At the one-shot HSE06 on r2SCAN+rVV10 orbitals and geometries level, a free-standing (111) slab of nonpolar orthorhombic (Pbcn) ZrO2 with 5 cation layers (top and bottom surfaces each with 1 HF added per 48 Å², Miller indices of the 5.0 × 5.6 × 5.2 Å cell) (remark: this method missed its lab check; the Pbcn crystal isn't quite a minimum; it may have no barrier to the lower form; sensitive to the arrangement of H; only metastable; the k-mesh can miss a band edge) shows an IE from the bulk valence band edge (two-face mean) of 8.68 eV. According to HSE06 on r2SCAN+rVV10 geometries, an unsupported (101) nanosheet comprising 8 cationic layers of orthorhombic Pca21-Hf0.5Zr0.5O2 (polar axis c, Hf and Zr in alternate planes, with 1 × (O replaced by N on the positive face and O replaced by F on the negative face) per 37 Å² cell) (remark: not checked against measurements; the k-mesh can miss a band edge) has an ionization energy I at the face with positive polarization charge of 7.03 eV, an IP on the negative side of the polarization of 7.63 eV, an EA (positive polar face) of 2.32 eV, an electron affinity (negative polarization face) of 2.92 eV and a calculated band gap (counting any surface states) of 4.7 eV.